AlN (P63mc), ordered alloy with B on 1 of 6 Al sites, wurtzite structure, neutral Al5BN6 cell of symmetry P31m, in shear on (10-10) along [-12-10], other stresses relaxed by RPBE (remark: not checked against measurements; earlier instabilities weren't tested; the crystal gives way abruptly) => ideal shear strength (first peak of the true stress) 18.9 GPa, engineering shear strain at the peak stress 21 %
silicon (Fd-3m, cubic), ordered alloy with arsenic at a site fraction x = 1/8 on the silicon sublattice, charge-neutral Si7As cell with P-43m symmetry, sheared on the (111) plane in the [11-2] direction, remaining stresses relaxed to zero by PBEsol (remark: not checked against measurements; another distortion may set in much earlier; earlier instabilities weren't tested) => ideal shear strength (first peak of the true stress) 5.20 GPa, engineering shear strain at the peak stress 33.9 %, change in the ideal shear strength from the pure host's -22.3 %
gallium arsenide (F-43m, cubic), ordered alloy with aluminum at a site fraction x = 1/4 on the gallium sublattice, charge-neutral Ga3AlAs4 cell with P-43m symmetry, sheared on the (111) plane in the [11-2] direction, remaining stresses relaxed to zero by HSE06 on r²SCAN geometries (remark: not checked against measurements; another distortion may set in much earlier; earlier instabilities weren't tested) => ideal shear strength (estimated at r2SCAN's peak strain) 6.15 GPa
germanium (Fd-3m, cubic), (111)[1-10] shear loading, all other σij = 0 by RPBE (remark: the same calculation in r2SCAN missed its lab check) => ideal shear strength (first peak of the true stress) 5.65 GPa